We ran PBEsol on ordered Ga₀.₅Al₀.₅P₀.₂₅As₀.₇₅ (Cm) (ε_[100] = -1%, uniaxial) and found that its lattice constant a is 13.03 Å, its lattice constant b is 3.978 Å, its lattice constant c is 6.891 Å, its density is 4.238 g/cm³, its mean distance to the nearest neighbour is 2.403 Å and its shortest distance from P to its first shell of neighbours is 2.359 Å.
When Nb₂Ti₃N₅ (I4/mmm) (ε_[100] = +3%, uniaxial) is calculated with LDA, the volume is 10 Å³ per atom.
We ran PBE+U on Na₅MnO₅ (C2/c) (in the ferromagnetic phase) and found that its net magnetic moment is 0.2 μB per atom.
When TaRuAlCo (Pmmm) (with the lattice vectors of TaRuIrCo) is calculated with LDA, the density of states within about 0.2 eV of the Fermi level is 0.898 states/eV per atom, the mean Fermi velocity is 3.094 10⁵ m/s and the largest spin moment on one atom is 0.000 μB.
When ScBP₂ (Cm) is calculated with MACE-MPA-0 (machine-learned potential), the formation energy is -0.5 eV per atom.
We ran r²SCAN on tin nitride (P31c) and found that its mean electron effective mass is 0.12 electron masses.
When HfTiRuN₃ (P3m1) is calculated with PBEsol, the formation energy is -1.2 eV per atom.
When a two-dimensional structure of ZrMoSe₄ (uniaxial ΔL/L0 = +2% along the in-plane direction orthogonal to a shortest lattice vector) is calculated with revPBE, the work function is 5.5 eV.
We ran GW (G0W0@PBE) on zinc-blende AlAs (F-43m) (-2.4% uniaxial strain along [001]) and found that its calculated band gap is 1.8 eV. Measurements on unstrained AlAs (F-43m) find a band gap of 2.17 eV (300 K).
When ordered In₀.₇₅Ga₀.₂₅N (P3m1) is calculated with r²SCAN (remark: without LO-TO splitting), the highest zone-center phonon frequency is 670 cm⁻¹.
We ran PBEsol on ordered Ge₀.₂₅Si₀.₇₅O₂ (C2) (-0.5% (001) biaxial strain) and found that its mean electron effective mass is 0.62 electron masses.
We ran PBE+D2 on full-Heusler Co₂FeAl and found that its net magnetic moment is 1.2 μB per atom. As measured, it has a saturation moment per atom of 1.38 μB.